{"compound": "EtOH adsorbed on hydroxylated monoclinic HfO2(001), with 7.6 bridging OH per nm²", "system": "molecular adsorption, coverage 0.95 nm⁻²", "method": "r2SCAN+rVV10", "shortest interfacial O-Hf bond, adsorbate O to substrate Hf [Å]": 2.35, "shortest O-H···O hydrogen bond length, from the adsorbate's H to the acceptor [Å]": 1.90, "maximum change in O–H bond length upon adsorption [Å]": 0.026, "maximum change in C–O bond length upon adsorption [Å]": 0.021}